Calculated properties

crystal & space group & case & theory & result \\
\hline
Ti2MoCu & P4/mmm & (110) surface, 8.9 Å film & r2SCAN+SOC & workfunction 4.46 eV \\
Cu1 Sn2 & Fm-3m, cubic & (111) surface, thickness t = 11.1 Å & HSEsol & workfunction 4.22 eV \\
IrCo2Pt & P4/nmm & (100) surface, 7.4 Å film & DFT-PBEsol & workfunction 5.28 eV \\
As3 Be2 P1 Sn2 & C2, monoclinic & - & DFT-PBEsol & bulk modulus B 70 GPa \\
Hf1 N2 Zr1 & P6$_{3}$/mmc, hexagonal & - & PET-OMat-S (machine-learned potential) & second-order elastic constant C$_{44}$ 161.1 GPa; Hill-averaged Poisson ratio 0.225; speed of sound (longitudinal, polycrystalline) 6.591 km/s; transverse sound velocity v$_{t}$ of the polycrystalline aggregate 3.925 km/s; elastic-constant Debye temperature T$_{D}$ 565.6 K \\
Si2C & I-4m2 & (100) surface, 4.9 Å film & DFT-PBEsol & workfunction 5.07 eV \\
O6 Pb1 Ru1 Te1 & P312, trigonal & neutral Li at an interstitial site, 27-atom host supercell & DFT-r2SCAN & net spin magnetic moment per cell 5 μ_B; maximum site-projected spin moment 1.111 μ_B \\
Ba1 Pd1 Te1 & P6$_{3}$/mmc, hexagonal & Sr incorporated on the Ba sublattice, substituted fraction x = 1/8 & PET-OMat-S (machine-learned potential) & substitution energy 0.18 eV \\